Calculated properties

amorphous HfO2 with 6.7 OH/nm², reaction Hf(NMe2)4 → HfC8H24N4(H)* (in which the surface's O-H bond parts, with what it took from the surface in brackets; Hf(NMe2)4 = tetrakis(dimethylamido)hafnium) at a full inhibitor layer of butyl(dimethylamino)dimethylsilane (bound by SiMe2(nBu)(NMe2) + H* → SiC6H15* + C2H7N; 2.5 per nm²), less one molecule per cell,, simulation cell cross-section 1.19 nm² | ωB97M-V//r²SCAN+rVV10 (remark: not checked against measurements; one patch of a glass that a learned potential made) | apparent activation energy relative to the separated reactants: -0.63 eV | ΔE‡ (from the adsorbed state): 0.22 eV | reaction energy before product desorption, relative to the separated reactants: -1.87 eV
clean Ru(10-10), reaction HfCl4 → HfCl3* + Cl* at a full inhibitor layer of (dimethylamino)trimethylsilane (bound by SiMe3(NMe2) → SiC5H14N* + ½ H2; 2.2 per nm²), less one molecule per cell,, simulation cell cross-section 0.92 nm² | r²SCAN+rVV10 (remark: not checked against measurements; r2SCAN+rVV10's magnetism here may be an artefact) | apparent activation energy relative to the separated reactants: -3.38 eV | ΔE‡ (from the adsorbed state): 0.23 eV | transition-state energy difference between the inhibited and uninhibited surfaces (inhibited − uninhibited, each at its best site): 0.70 eV | reaction energy before product desorption, relative to the separated reactants: -3.66 eV
amorphous SiO2 with 4.1 OH per nm², reaction O-H* + Ir(MeCp)(chd) → O-Ir(chd)* + MeCpH (Ir(MeCp)(chd) = (1,3-cyclohexadiene)(methylcyclopentadienyl)iridium) at a full inhibitor layer of (dimethylamino)trimethylsilane (bound by SiMe3(NMe2) + H* → SiC3H9* + C2H7N; 2.8 per nm²), 1.45 nm² cell | r²SCAN+rVV10 (remark: not checked against measurements; from a constrained structure, not a true saddle; one patch of a glass that a learned potential made; the slab has a lower form) | apparent activation energy relative to the separated reactants: 3.30 eV | ΔE‡ (from the adsorbed state): 3.92 eV | transition-state energy difference between the inhibited and uninhibited surfaces (inhibited − uninhibited, each at its best site): 2.57 eV
clean W(110), reaction MoO2(acac)2 → MoO(acac)2* + O* (MoO2(acac)2 = bis(acetylacetonato)dioxomolybdenum) at a full inhibitor layer of acetic acid (bound by AcOH → C2H3O2* + ½ H2; 7.4 per nm²), simulation cell cross-section 1.48 nm² | rev-vdW-DF2//r²SCAN+rVV10 (remark: not checked against measurements; from a constrained structure, not a true saddle; the inhibitors move aside, over an unknown barrier) | apparent activation energy relative to the separated reactants: 4.16 eV | ΔE‡ (from the adsorbed state): 4.86 eV | transition-state energy difference between the inhibited and uninhibited surfaces (inhibited − uninhibited, each at its best site): 9.66 eV
clean Cu(111), reaction Ru(chd)(CO)3 → Ru(chd)(CO)2* + CO* (Ru(chd)(CO)3 = tricarbonyl(1,3-cyclohexadiene)ruthenium) at a full inhibitor layer of 3-hexyne (bound by hexyne → C6H9* + ½ H2; 2.7 per nm²), less one molecule per cell,, simulation cell cross-section 1.48 nm² | rev-vdW-DF2//r²SCAN+rVV10 (remark: not checked against measurements; the inhibitors move aside, over an unknown barrier) | apparent activation energy relative to the separated reactants: -0.08 eV | ΔE‡ (from the adsorbed state): 0.62 eV | transition-state energy difference between the inhibited and uninhibited surfaces (inhibited − uninhibited, each at its best site): 0.36 eV | reaction energy before product desorption, relative to the separated reactants: -0.72 eV
pristine (100) surface of TiN, reaction Ru(cymene)(chd) → Ru(cymene)* + chd* (Ru(cymene)(chd) = (1,3-cyclohexadiene)(p-cymene)ruthenium) at a full inhibitor layer of aniline (bound by aniline → C6H6N* + ½ H2; 4.5 per nm²), simulation cell cross-section 1.78 nm² | r²SCAN+rVV10 (remark: not checked against measurements; a surface atom is drawn up, over an unknown barrier; from a constrained structure, not a true saddle) | apparent activation energy relative to the separated reactants: 5.47 eV | ΔE‡ (from the adsorbed state): 6.10 eV